First-principles data

Crystal & Space group & Case & Theory & Result \\
\hline
SeO2 & P42/mbc & (001)-plane biaxial strain: -3%, cell clamped out of plane & r²SCAN+D3(BJ) & lowest Γ-point phonon frequency excluding acoustic modes (imaginary reported as negative) 48.11 cm-1 \\
PbLa2TiO6 & P21/c & - & DFT (PBEsol) & orientationally averaged effective hole mass (harmonic average) 0.839 m₀ \\
PdSnSb & F-43m & - & BLYP & cell volume per atom 25.6 Å^3/atom \\
Pb4Sn2SeTe5 & P3m1 & - & MACE-MPA-0 (machine-learned potential) & elastic stiffness c44 26.10 GPa; isotropic Poisson ratio (VRH) 0.279; longitudinal acoustic velocity (polycrystalline average) 2.895 km/s; transverse elastic wave velocity in the polycrystal 1.603 km/s; θD^el 164.7 K \\